| formula | space group | case | method | remark | result |
|---|---|---|---|---|---|
| Ba3Ag4In2 | C2/m | - | r2SCAN meta-GGA | - | density of electronic states g(E) within roughly 0.4 eV on either side of the Fermi level 0.643 states/eV per atom |
| Ir3Zn7 | P-1 | Hg_Zn (site 4 of 4), substitution level 1/21 | r²SCAN+rVV10 | - | substitution energy E_sub 0.99 eV |
| HfTiS2Se2 | C2/m | sheet, 4 layers | r²SCAN+D3(BJ) | - | electron affinity (EA) 5.61 eV |
| KMnO4(001) surface | Pnma | 3.7 Å thick film | DFT (PBEsol) | - | γ_surf 0.12 J/m^2 |
| Hf3Ta2Ga3 | P-31m | V_Ga[0], 48 atoms per supercell | DFT (PBEsol) | - | density of electronic states g(E) within roughly 0.4 eV on either side of the Fermi level 0.596 states/eV per atom |
| Ca2FeReO6 | P21/c | (010) surface, 8.3 Å film | vdW-DF2 | doubtful | density of electronic states g(E) within roughly 0.2 eV on either side of the Fermi level 0.288 states/eV per atom; spin polarisation near the Fermi level -27.25 %; largest atomic spin magnetic moment 3.172 μB |
| SrBiSe2F | - | nanosheet | DFT (PBEsol) | - | ionization potential (IP) 5.26 eV |
| CuZn2P2O8(001) surface | P-1 | 18.4 Å thick film | HSE06 hybrid DFT | - | average nearest-neighbor distance 1.628 Å; slab thickness d between the centres of the outermost atoms 16.87 Å; shortest interatomic distance d_min 1.514 Å |
| monoclinic Y2C3N6 | C2/m | Mn substitutional on Y, 12.5% Mn | DFT (PBEsol) | doubtful | calculated maximum gap around the Fermi energy 0.718 eV |
| ScPtPdNi | Pmmm | V_Ni[0], 32-atom supercell, elemental reference states | DFT (PBEsol) | - | energy of formation 1.37 eV |
| Cd3O2S(010) surface | Cc | 17.0 Å thick film | HSE06 hybrid DFT | - | electron affinity (EA) 5.07 eV |
| ordered CuAl0.25Ga0.75Te2 | C2 | - | SevenNet-0 (machine-learned potential) | - | formation enthalpy -0.32 eV/atom |